Simulation summary

DFT-r2SCAN run on hexagonal CuNaAs in P63/mmc, #194, with the lattice vectors of NaAgAs finished: average nearest-neighbor distance = 2.818 Å, ⟨dNN⟩ (Cu site, 3-fold coordination) = 2.677 Å
PET-OMat-S (machine-learned potential) run on monoclinic Bi2Al3Ga3N4 in Cm, #8 (remark: without LO-TO splitting) finished: highest phonon wavenumber at q = 0 (without LO–TO splitting) = 688 cm⁻¹